Simulation summary

[B3LYP-D4/C-PCM with 12 explicit outer waters] [CrO2(C2O4)(H2O)2](aq), octahedral, singlet, ligand bound by 2 carboxyl O; ligand, in any protonation state: oxalate (remark: a species may have a lower form): dav(Cr–O_carboxyl) = 1.975 Å, mean Cr–O(oxido) bond length = 1.563 Å, ⟨r(Cr–OH2)⟩ = 2.141 Å, count of donated hydrogen bonds to outer-sphere water = 4, H-bond count with outer waters (solute as acceptor) = 4